First-principles data

crystal & symmetry & theory & calculated direct band gap [eV] \\
\hline
crednerite CuMnO$_{2}$ & - & DFT-HSE06 & 2.50 \\
trigonal U(HPO$_{3}$)$_{2}$ & P$\bar{3}$m1 & DFT-HSE06 & 3.35 \\